Mo3CrN4 (space group R-3m) by WC → computed band gap 0.00 eV
Hf2ZrTiO8 (space group I-42m) by GGA-PBEsol → formation energy -3.49 eV per atom
PbCd2HgSe4 (space group Aem2) by r²SCAN → formation energy -0.52 eV per atom
BaSrZr2O6 (space group Imm2), -2% uniaxial strain parallel to [100] by rSCAN → mean electron effective mass 0.67 electron masses
InSbSe2 (space group P4/mmm) by RPA@r2SCAN → formation energy -0.26 eV per atom
rutile tantalum dioxide by TPSS → density of states within about 0.2 eV of the Fermi level 0.377 states/eV per atom
Pb2YSbO6 (space group Fm-3m), in the Ba2YSbO6 lattice by r²SCAN (remark: doubtful) → hole mass (harmonic mean over directions) 1.715 m_e
WCr3P6Sb2 (space group Cm) by SevenNet-l3i5 (machine-learned potential) → bulk modulus 109 GPa
CoCu4Al7 (space group Cmm2), at 8 GPa by MACE-MPA-0 (machine-learned potential) → volume 13.3 Å³ per atom
Co4FePtNi12 (space group P-1), -1% uniaxial strain parallel to [100] by HSE → computed band gap 0.00 eV
Hf2TiWNi2Si6 (space group Cm) by HSE (remark: doubtful: it includes the strain energy of another functional's geometry) → formation energy -0.45 eV per atom
ZrMo3S8 (space group Imm2) by r2SCAN+D3(BJ) → volume 18.8 Å³ per atom
Hf3Ta2TiN6 (space group P3m1) by MACE-MPA-0 (machine-learned potential) → bulk modulus 297 GPa
In2GaSb3 (space group C2/m), ordered C2/m structure by HSE12s → computed band gap 0.00 eV
ST12 silicon by B1WC → computed smallest direct gap 2.157 eV [measured: Si (phase not stated): smallest direct gap = 3.4 eV (4 K)]
Ta2NbRe4 (space group C2/m) by r2SCAN-L → density of states within about 0.2 eV of the Fermi level 0.611 states/eV per atom
MnCr2O8 (space group P-3), parallel magnetic moments by r2SCAN+rVV10 → volume 12.9 Å³ per atom
Al4Ru2CoCu (space group Amm2) by PET-OMat-S (machine-learned potential) → shear modulus (Hill average) 99.06 GPa, Young's modulus (Hill average) 248.5 GPa, Poisson's ratio (Hill average) 0.254, longitudinal speed of sound in a polycrystal 6.601 km/s, transverse speed of sound in a polycrystal 3.789 km/s, elastic Debye temperature 532.8 K
ZrPtS3Se (space group Pm) by evGW0@r2SCAN → computed band gap 1.71 eV
Au3TaTe4 (space group P-42m) by r2SCAN+rVV10 → computed band gap 0.00 eV
C4H20Cl6Ir2O6 (space group P-1) by rVV10 → volume 11.1 Å³ per atom
ordered Sn0.625Ge0.375O (space group P4mm) by rev-vdW-DF2 → volume 16.5 Å³ per atom
Fe4IrPd3 (space group P4/mmm) by PET-OMat-S (machine-learned potential) → bulk modulus 143 GPa
Co7Au2 (space group P-31m) by HSE (remark: doubtful: it includes the strain energy of another functional's geometry) → formation energy 0.06 eV per atom
MgIn2HfN4 (space group P2/m) by PET-MAD-S 1.6 (machine-learned potential) → bulk modulus 198 GPa
Ru3Ni3Ge2Si2 (space group Cm), (010) in-plane biaxial strain of +1% by HSE → volume 13.7 Å³ per atom
TeSe3O8 (space group Pm), -1% uniaxial strain along [010] by rev-vdW-DF2 → computed smallest direct gap 3.314 eV
Ta5Ag3 (space group C2/m) by WC → volume 17.4 Å³ per atom
RuIrCo (space group P3m1) by DFT-LDA → formation energy 0.04 eV per atom
LaGaH4F2 (space group I4/mmm), on the lattice of LuGaH4F2 by HSE → computed smallest direct gap 3.550 eV
Ti2SnPtS8 (space group P3m1), (0001) in-plane biaxial strain of -1.6% by HSE → computed band gap 0.89 eV
Mo2CoPtAl8 (space group R3), (10-10) in-plane biaxial strain of -4.5% by GGA-PBEsol → volume 13.9 Å³ per atom